Task: estimate the PBEsol result for MgMo4AlC2 (P-6m2).
Answer: wavenumber of the lowest-lying optical phonon at the Brillouin zone centre (negative if imaginary) 72.78 cm-1, basal-plane resistivity due to electron-phonon scattering at 300 K 14.33 μΩ·cm, phonon-limited resistivity along the c axis at 300 K 45.61 μΩ·cm, λe-ph 0.336 and mean free path le of conduction electrons at 300 K 6.727 nm

Task: estimate the WC result for Ru2Ti (#227) (keeping the TiCo2 lattice).
Answer: wavenumber of the lowest-lying optical phonon at the Brillouin zone centre (negative if imaginary) -143.8 cm-1

Q: What does PBEsol give for PbGe2 (P-3m1)?
A: The wavenumber of the lowest-lying optical phonon at the Brillouin zone centre (negative if imaginary) is 26.40 cm-1.

Task: estimate the r2SCAN result for Ti2N (P-3m1) (on the lattice of Hf2N).
Answer: wavenumber of the lowest-lying optical phonon at the Brillouin zone centre (negative if imaginary) 185.0 cm-1, λe-ph 0.718 and mean free path le of conduction electrons at 300 K 2.007 nm

Q: What does PBEsol give for InN4ScY2 (#123) ((001)-plane biaxial strain: -0.5%)?
A: The wavenumber of the lowest-lying optical phonon at the Brillouin zone centre (negative if imaginary) is -184.5 cm-1.

Q: What does PBEsol give for Au2Ca2PSb (#156)?
A: The wavenumber of the lowest-lying optical phonon at the Brillouin zone centre (negative if imaginary) is 54.53 cm-1.

Q: What does r2SCAN give for MoNiO3 (#148)?
A: The wavenumber of the lowest-lying optical phonon at the Brillouin zone centre (negative if imaginary) is -225.7 cm-1.

Q: What does HSE06 give for L12 Ni3Ge (Pm-3m) (-3% biaxial strain in the (111) plane)?
A: The wavenumber of the lowest-lying optical phonon at the Brillouin zone centre (negative if imaginary) is 149.8 cm-1.

Q: What does r2SCAN give for GaIn2N3 (#156)?
A: The wavenumber of the lowest-lying optical phonon at the Brillouin zone centre (negative if imaginary) is 49.41 cm-1.

Task: estimate the PBEsol result for WRuSiGe3 (Cm).
Answer: wavenumber of the lowest-lying optical phonon at the Brillouin zone centre (negative if imaginary) 117.4 cm-1

Q: What does LDA give for AlCu2Ir (#216)?
A: The wavenumber of the lowest-lying optical phonon at the Brillouin zone centre (negative if imaginary) is 147.7 cm-1.

Q: What does MACE-MPA-0 (machine-learned potential) give for Ba2AgCu (R3m) (-2% biaxial strain in the (11-20) plane)?
A: The wavenumber of the lowest-lying optical phonon at the Brillouin zone centre (negative if imaginary) is 50.61 cm-1.

Task: estimate the rVV10 result for MoO4S4W3 (#6) (-3% [100] uniaxial strain).
Answer: wavenumber of the lowest-lying optical phonon at the Brillouin zone centre (negative if imaginary) 16.02 cm-1

Q: What does PBEsol give for Co2Sb2TaV (#115)?
A: The wavenumber of the lowest-lying optical phonon at the Brillouin zone centre (negative if imaginary) is 98.98 cm-1.

Task: estimate the PBEsol result for GaO4V (#12).
Answer: wavenumber of the lowest-lying optical phonon at the Brillouin zone centre (negative if imaginary) 86.37 cm-1, relative permittivity εr (electronic contribution, averaged over directions) 5.628, average κL at 300 K 4.649 W/(m·K), direction-averaged lattice contribution to the thermal conductivity at 300 K with every element isotopically pure 4.654 W/(m·K) and orientationally averaged refractive index in the long-wavelength limit 2.372

Task: estimate the PBEsol result for InN4Sc3 (#12).
Answer: wavenumber of the lowest-lying optical phonon at the Brillouin zone centre (negative if imaginary) 133.8 cm-1, average κL at 300 K 12.70 W/(m·K) and direction-averaged lattice contribution to the thermal conductivity at 300 K with every element isotopically pure 12.71 W/(m·K)

Q: What does r2SCAN give for La2MgNPt (#123)?
A: The wavenumber of the lowest-lying optical phonon at the Brillouin zone centre (negative if imaginary) is 10.10 cm-1.

Q: What does PBEsol give for AlCoMn2 (#216) ((110)-plane biaxial strain: +1.5%) (remark: doubtful)?
A: The wavenumber of the lowest-lying optical phonon at the Brillouin zone centre (negative if imaginary) is 242.7 cm-1.

Q: What does PBEsol give for IrNi3Ti2 (#166)?
A: The wavenumber of the lowest-lying optical phonon at the Brillouin zone centre (negative if imaginary) is -71.38 cm-1.

Q: What does r2SCAN give for AuGaSe2 (P42/m) (+2% biaxial strain in the (110) plane, other dimensions held)?
A: The wavenumber of the lowest-lying optical phonon at the Brillouin zone centre (negative if imaginary) is 43.46 cm-1.

Q: What does PBEsol give for RbAlSi (P-6m2) (on the lattice of CsAlSi)?
A: The wavenumber of the lowest-lying optical phonon at the Brillouin zone centre (negative if imaginary) is 65.04 cm-1.

Task: estimate the PBEsol result for Mg2ScAl3O8 (Cm).
Answer: wavenumber of the lowest-lying optical phonon at the Brillouin zone centre (negative if imaginary) 64.82 cm-1, relative permittivity εr (electronic contribution, averaged over directions) 3.693 and orientationally averaged refractive index in the long-wavelength limit 1.922

Task: estimate the r2SCAN result for Cs2RuClBr5 (I4mm).
Answer: wavenumber of the lowest-lying optical phonon at the Brillouin zone centre (negative if imaginary) -37.59 cm-1

Task: estimate the HSEsol result for rock-salt SSc (#225) (+2.4% [110] uniaxial strain).
Answer: wavenumber of the lowest-lying optical phonon at the Brillouin zone centre (negative if imaginary) 331.9 cm-1